Simulation summary

We ran GGA-PBE on ZrTaAsS (P3m1) and found that its enthalpy of formation is -1.0 eV per atom.
When ZnBe2N2 (P42/nmc) is calculated with r2SCANh, the theoretical energy band gap is 4.1 eV.